Computed values

MgTi2FeIr2Ga2 in P-4m2, neutral Ti-on-Ga antisite, 32-atom cell by PBEsol → electronic DOS in a window of about ±0.4 eV centered on the Fermi energy 0.443 states/eV per atom, spin polarization near the Fermi level 30.96 %, net spin magnetic moment per cell 2.039 μB, max. atomic spin moment m_s 0.747 μB
MoPt2-type WPt2, substitutional aluminum on the platinum site (AlPt), 1 in 18 by HSE06 → electronic DOS in a window of about ±0.4 eV centered on the Fermi energy 0.415 states/eV per atom
Ta2RhC in R-3m, substitutional niobium on the tantalum site (NbTa), 1 in 14 by PBEsol → electronic DOS in a window of about ±0.4 eV centered on the Fermi energy 0.551 states/eV per atom
BaAu2AlSn in Cmme, substitutional germanium on the tin site (GeSn), 1 in 6 by r2SCAN+SOC → electronic DOS in a window of about ±0.4 eV centered on the Fermi energy 0.433 states/eV per atom
UTcC2 in Pnma by MS-PBEl → electronic DOS in a window of about ±0.4 eV centered on the Fermi energy 1.172 states/eV per atom
1T-TiTe2 in P-3m1, In substituting for Ti, 1 in 9 by HSE06+D3(BJ) → electronic DOS in a window of about ±0.4 eV centered on the Fermi energy 0.245 states/eV per atom
TaPdCu4 in F-43m, neutral palladium antisite on the tantalum site (PdTa), 24-atom cell by PBEsol → electronic DOS in a window of about ±0.4 eV centered on the Fermi energy 0.472 states/eV per atom
Rb2NbCl6 in Fm-3m, substitutional vanadium on the niobium site, 1 in 4 by r2SCAN+D3(BJ) (remark: doubtful: the run may have ended in a false, metastable or unconverged electronic or spin state) → electronic DOS in a window of about ±0.4 eV centered on the Fermi energy 0.396 states/eV per atom, spin polarization near the Fermi level 95.12 %, max. atomic spin moment m_s 1.888 μB
Ti2ZnSb3 in P-4m2, neutral titanium-site vacancy (VTi), 24-atom cell by SOGGA → electronic DOS in a window of about ±0.4 eV centered on the Fermi energy 0.693 states/eV per atom
La3ScSn12 in P4/mmm, neutral lanthanum-site vacancy (VLa) (site 1 of 2), 32-atom cell by r2SCAN+SOC → electronic DOS in a window of about ±0.4 eV centered on the Fermi energy 0.512 states/eV per atom
Ba2AuZn3 in Fmmm by vdW-DF-cx (remark: doubtful: it relaxed to a cell whose proportions differ from the given one's by over 8%) → electronic DOS in a window of about ±0.4 eV centered on the Fermi energy 0.619 states/eV per atom
La3Ag3In in P-1, neutral boron interstitial (B(i)), 28-atom cell by r2SCAN+D3(BJ)-ATM → electronic DOS in a window of about ±0.4 eV centered on the Fermi energy 0.897 states/eV per atom